Calculated properties

With HSE06, we obtain for B$_3$N$_2$As (space group I$\bar{4}$m2) a computed smallest valence-to-conduction band gap at the same k-point of 2.001 eV.
Calculations on L12 PtNi3 (space group Pm-3m) with PBEsol yield a lattice parameter along the a axis of 3.599 Å, a theoretical density of 13.22 g/cm³, an average nearest-neighbor distance ⟨d$_{NN}$⟩ of 2.545 Å and a minimum distance between any two atoms of 2.545 Å. In the lab, it shows a = 3.67 Å (cP4).